Calculated properties

When O on the F site (O(F)) in sellaite (MgF2) is calculated with r²SCAN with HSE06 band edges (remark: the host's gap may be too narrow; this method missed its lab check), the E(0/-1) - E_VBM is 5.17 eV and the E_CBM - E(0/-1) is 4.30 eV.
When H out-diffusion at the Cu(110) surface (1.8 H atoms/nm², from the most stable subsurface site within 2.15 Å of the surface to the most stable surface site) is calculated with BEEF-vdW on rescaled rev-vdW-DF2 geometries, the ZPE-uncorrected overall barrier is 0.34 eV.